Calculated properties

Calculations on the reaction Ir(Me-amd)* + O* → Ir* + CH3NC(CH3)(O)NCH3* on Ir(111) (Me-amd: N,N'-dimethylacetamidinate) with RPBE//rev-vdW-DF2 (remark: the saddle is only one stage's, and another may be higher; DFT didn't follow the whole path) yield an E_act vs. separately adsorbed reactants of 2.36 eV.
With PBEsol on HSE06 geometries, we obtain for an Al_{Zn}-N_{O} pair in InGaZnO4 in P2/m, monoclinic (Ga and Zn ordered in rows, charge +1, spin 1/2, on the O site with 2 Ga and 2 Zn at a mean 2.03 Å, about Cs symmetry, nucleus: In with 6 O at 2.15 to 2.23 Å, 3.19 Å from the atom with the most spin) (remark: the isotropic part lacks core polarization) an isotropic part of the ¹¹⁵In hyperfine interaction of -4.47 MHz and a ¹¹⁵In dipolar hyperfine coupling T (A∥ = A_iso + 2T) of -0.09 MHz.
With LDA on r²SCAN+rVV10 geometries, we obtain for a free-standing (110) film of 6 cation layers cut from tetragonal (P42/nmc) HfO2 (indexed on a 3.6 × 3.6 × 5.2 Å cell, with 1 × (3 O replaced by 2 N) on each face per 26 Å² cell) (remark: not checked against measurements; it may have no barrier to the lower form; the bare film was held to its symmetry; only metastable) an E_sub per 2 N replacing 3 O (bare film reference, NH3 source, H2O by-product, negative if favorable) of 4.659 eV.
With rev-vdW-DF2//r²SCAN+rVV10, we obtain for the reaction Ru(EtCp)(dmpd) → C14H19Ru* + H* (by C-H scission; Ru(EtCp)(dmpd) = (2,4-dimethylpentadienyl)(ethylcyclopentadienyl)ruthenium) at a full inhibitor layer of 3-hexyne (bound by hexyne → C6H9* + ½ H2; 3.2 per nm²) on bare ruthenium(0001) (1.57 nm² of surface per supercell) (remark: not checked against measurements; a product has no bond to the surface, and might desorb) an energy of the adsorbed products relative to the separated reactants of 0.77 eV.
Calculations on polar o-ZrO2 co-doped with cation-site Al (6.25%) and anion-site F (3.12%) (stress-free, one SQS (Zr30Al2O62F2), homogeneous switching, polar layers become spacers and spacers become polar) with DFT-PBEsol (remark: not checked against measurements) yield a polarization switching barrier of 42.3 meV per formula unit, an energy difference between the reversed and initial states at fixed dopant positions of 31.8 meV per formula unit and a P_sp (half the switching charge along c) of 44.9 μC cm⁻².
Calculations on an ordered monolayer of the sulfonic acid C18H38O3S (R-SO3H → RSO3* + ½ H2, R = octadecyl) on (111) face of bare copper (surface density 5.21 molecules per nm², 2 in each cell) with r²SCAN+rVV10 on rev-vdW-DF2 geometries (remark: this kind of calculation missed its lab check; such changes were mostly too negative) yield a work function change upon coating of -0.59 eV.
Calculations on the gas-phase protolysis Ni(acac)2 + HCl → Ni(acac)Cl + Hacac (Hacac: acetylacetone (enol), acac: acetylacetonate) with PW6B95-D3(BJ)//ωB97X-D3(BJ) (remark: the same calculation in ωB97M-V missed its lab check on transition metals' reaction enthalpies; a ground state's spin is unsure) yield a ΔH_rxn at 298 K of 25.4 kJ/mol.
With CCSD(T)//ωB97X-D3(BJ), we obtain for the gas-phase dissociation Co(O)H → CoH + O (remark: not checked against measurements; some of this molecule's thresholds have a large triples correction; spin-contaminated) a BDE(0 K) of 4.28 eV.
With r²SCAN+rVV10, we obtain for the 180° domain wall on (10-10) in wurtzite Ga0.630Sc0.370N (the zigzag inversion boundary IDB*, one random arrangement of 216 sites) a monodomain lattice parameter a of 3.316 Å and a single-domain lattice parameter c of 5.179 Å.
With ωB97M-V//PBE0-D3(BJ), we obtain for the gas-phase reaction AlH3 + HF → AlH2F + H2 an enthalpy of reaction at 298 K of -174.4 kJ/mol, a reaction Gibbs energy, Δ_rG, at T = 298 K and p = 1 bar of -172 kJ/mol, a reaction Gibbs energy, Δ_rG, at T = 500 K and p = 1 bar of -170 kJ/mol and a reaction Gibbs energy, Δ_rG, at T = 700 K and p = 1 bar of -169 kJ/mol.
Calculations on the etch step (*Si)2(*SiH)SiF + F2(g) → (*Si)2SiF2 + *SiHF (F2 breaking the Si-Si dimer bond) on silicon (100)-(2×1) with a single hydrogen on each dimer atom (periodic surface cell, 1.18 nm² in area) with rev-vdW-DF2//r²SCAN+rVV10 (remark: not checked against measurements) yield a ΔE_rxn (separated reactants → product) of -7.79 eV and a product energy relative to the isolated reactants, at the most favourable site found of -7.84 eV.
With scalar-relativistic r²SCAN, we obtain for the carbon–lutetium neutral-atom pair in isolation (carbon projectile, lutetium target at rest, energies in the laboratory system, classical scattering by the repulsive branch of the lowest state identified) (remark: not checked against measurements) a nuclear stopping power per unit atomic number density at 107 eV of 32.4 eV Å², a nuclear stopping power per unit atomic number density at 321 eV of 59.3 eV Å², a nuclear stopping power per unit atomic number density at 1069 eV of 98.4 eV Å² and a nuclear stopping power per unit atomic number density at 3206 eV of 138 eV Å².
With DD-RSH-CAM, we obtain for the point defect Ge_{Zr} in HfZrO4 in P-1, triclinic (atomically ordered alloy) a lowest stable defect charge state of -2 e.
With rev-vdW-DF2 on r²SCAN+rVV10 geometries, we obtain for one V atom on a free-standing trigonal-prismatic (1H) WSe2 monolayer lacking one Se atom in the upper face and the Se atom directly beneath it (remark: not checked against measurements) a penetration barrier through the sheet from the landing site of 1.73 eV.
Calculations on the reaction O-H* + MoO2Br2 → O-MoO2Br* + HBr at a full inhibitor layer of aniline (bound by aniline + OH* → C6H6N* + H2O; 4.5 per nm²), less one molecule per cell, on a-Al2O3 (7.2 OH/nm²) (1.11 nm² of surface per supercell) with rev-vdW-DF2//r²SCAN+rVV10 (remark: not checked against measurements; from a constrained structure, not a true saddle; one patch of a glass that a learned potential made; the products lie above the transition state; the slab has a lower form) yield a TS energy relative to separated reactants of 0.61 eV and an inhibitor-induced shift in transition-state energy (inhibited minus uninhibited surface, each at its best site) of 1.36 eV.
With r²SCAN on r²SCAN+rVV10 geometries, we obtain for a surface Al atom (bonded to 6 Ni and 4 Al, and to O of the adsorbate; 0.1 Å above the adsorbate-free surface's top heavy atom; one of 2 alike) beside intact adsorbed CF3COOH on pristine NiAl(110) (coverage = 1.08/nm2) an atoms-in-molecules (AIM) charge on Al in the ground state of 1.89 e, a Bader charge on Al in the core-hole state, including the charge of the hole of 0.60 e and a highest minus lowest initial-state Al 2p3/2 core-level shift (CLS) among like atoms of 0.27 eV.
Calculations on the etch step (*N)2SiF2 + MeOH(g) → (*N)SiF2(OCH3) + *NH (MeOH breaking the Si-N back bond; once the site has reacted with 1 HF; the site also has a dative bond to *NH2) on β-Si3N4(0001) with surface group densities of 6.0 nm⁻² for NH2 and 6.0 nm⁻² for NH (simulation box with 1.50 nm² in-plane area) with rev-vdW-DF2//r²SCAN+rVV10 (remark: r2SCAN+rVV10 missed its lab check on barriers; other bonds change too) yield a backward barrier of 2.32 eV.
Calculations on the reaction of adsorbed Ru(OH) with adsorbed H to give adsorbed Ru and adsorbed H2O on the Al-terminated (100) surface of RuAl with rev-vdW-DF2 (remark: a lower path, on which other bonds change too, may exist) yield a length of the breaking Ru-O bond in the transition state of 3.30 Å, an O-H separation at the saddle point for the nascent bond of 1.28 Å, a modulus of the imaginary harmonic frequency of the transition structure on a rigid slab of 1280 cm^-1, a transition-state net Bader charge of the adsorbate of -2.54 e and a ZPE(TS) − ZPE(reactant state) of -0.03 eV.
With DD-PBE0 + transition-state theory with r²SCAN prefactors, we obtain for oxygen vacancy in 2:3:1 amorphous In-Ga-Zn oxide (In:Ga:Zn cation ratio) (structure 5, 174 atoms per cell) (remark: a learned potential made the glass; not checked against measurements) an activation energy for defect diffusion (charge +2, 100–400 °C) of 1.44 eV and a lg(D_0 / cm² s⁻¹), charge state +2, Arrhenius fit over 100–400 °C of -2.0.
With r²SCAN-D4//ωB97X-D3(BJ), we obtain for the gas-phase dissociation SnCl2(SMe2) → SnCl(SMe2) + Cl (remark: not checked against measurements) a BDE(0 K) of 4.04 eV.
Calculations on TiN in Fm-3m, cubic (strained along the (110) plane normal, no lateral cell relaxation) with DFT-r2SCAN yield a small-strain constrained modulus of 564 GPa.
With r²SCAN+rVV10, we obtain for t-HfO2:Bi (P42/nmc) with 12.5% Bi on the cation sublattice and 3.12% charge-compensating V_O on the O sublattice (relaxed lattice parameters and positions (zero stress), one Hf28Bi4O62 SQS, no configurational averaging) (remark: not checked against measurements; the tetragonal cell is distorted, and is tetragonal only on average) a bulk modulus K (VRH) of 197 GPa and a shear modulus G (VRH) of 69 GPa.
With HSE06 on r²SCAN geometries, we obtain for Cd-doped InAs (F-43m, 6.6×10²⁰ cm⁻³, 3.7% of In sites substituted) (periodically arranged neutral impurities, cell dimensions from r2SCAN+rVV10 for the undoped crystal, no spin-orbit interaction) (remark: not checked against measurements) a VBM position above E_F in the charged, jellium-compensated undoped cell with the same hole count of 0.218 eV.
Calculations on the point defect Sn_{As} in zinc-blende BAs (each chemical potential set to the energy per atom of the pure element) with rev-vdW-DF2 with HSE06 band edges (remark: not checked against measurements) yield a defect formation energy E^f for a mid-gap Fermi level of 1.92 eV and an energetically most favorable charge state, Fermi level halfway between VBM and CBM of -1 e.
With RPBE//rev-vdW-DF2, we obtain for the CH3CCH* + O* → CH2CCH* + OH* step on the (110) surface of W an E_act vs. separately adsorbed reactants of 1.84 eV.
Calculations on hydrogen interstitial (H_i) in amorphous Ga-Zn oxide with Ga:Zn = 1:5 (structure 5, 150 atoms per cell) with HISS + transition-state theory with r²SCAN prefactors (remark: a learned potential made the glass; the activation energy is too high, to judge by measurements) yield an activation energy for defect diffusion (charge +1, 100–400 °C) of 1.38 eV and a lg(D_0 / cm² s⁻¹), charge state +1, Arrhenius fit over 100–400 °C of -0.1.
Calculations on carbon at the asymmetric Σ75 (3 -4 0)/(2 -11 10) grain boundary with 52.2° misorientation in body-centered cubic molybdenum (lowest-energy configuration from the search, coverage 1.34 nm⁻²) with DFT-PBEsol (remark: not checked against measurements) yield an E_seg relative to the most stable site in bulk Mo, averaged per solute atom (negative if bound) of -2.31 eV.
With rev-vdW-DF2, we obtain for the reaction Ir(acac)(CO)2(g) + 2 AlCl3(g) + 2 H2(g) → IrAl(s) + Al(acac)Cl2(g) + 2 CO(g) + 4 HCl(g) (acac: acetylacetonate) (remark: this method missed its lab check, putting depositions too far uphill) a ZPE-uncorrected reaction energy (electronic energies only) of 1.02 eV, a ΔG_rxn (200 °C, each gas at 1 bar) of -0.34 eV, a ΔG_rxn (300 °C, each gas at 1 bar) of -0.61 eV and a ΔG_rxn (400 °C, each gas at 1 bar) of -0.88 eV.
Calculations on gaseous TiCl3(NHMe) (name: trichloro(methylamido)titanium) with ωB97M-V//ωB97X-D3(BJ) yield a weight of N-centered 2p orbitals in the vertical-ionization hole orbital of 62 %, a weight of Cl-centered 3p orbitals in the vertical-ionization hole orbital of 15 %, a weight of Ti-centered 3d orbitals in the vertical-ionization hole orbital of 10 %, a weight of H-centered 1s orbitals in the vertical-ionization hole orbital of 8 % and an RMS radius of the orbital vacated by vertical ionization of 1.7 Å.
Calculations on rock-salt LaSe in Fm-3m, cubic (r2SCAN lattice parameters and atomic positions) with HSE06 + Boltzmann transport with a constant mean free path (remark: the same calculation in r2SCAN missed its lab check; without dispersion, so weakly bound layers or chains may lie too far apart) yield an apparent Hall density at T = 295 K based on the magnitude of the average R_H of 2.19 ×10²² cm⁻³ and a Hall mobility μ_H at 295 K per nanometer of mean free path of 2.33 cm²/(V s).
With scalar-relativistic r²SCAN, we obtain for an isolated pair of neutral Cl and Se atoms (lowest electronic state found, spin-unrestricted) a twice the total spin projection (2S_z) at 1.8 Å of 1 and a twice the total spin projection (2S_z) at 2 Å of 1.
With HSE06-D3(BJ)//r²SCAN+rVV10 with a ωB97M-V cluster correction, we obtain for the reaction Cl(g) + H* → HCl(g) (abstraction by a radical) at a surface Si atom on H-covered Si(110) (slab model with a 1.25 nm² lateral cell) (remark: not checked against measurements) a reaction energy from separated reactants to separated products of -1.01 eV, a ΔE_rxn from the separated reactants to the adsorbed products, prior to desorption of -1.17 eV and an energy required to desorb the gaseous product of 0.17 eV.